BiIn2O3F3 in P2/c, (010) surface by r²SCAN+rVV10 -> ionization potential 7.97 eV
K₂GdBr₅ in Pnma, (011)-oriented surface by DFT-r2SCAN -> ionization potential 6.43 eV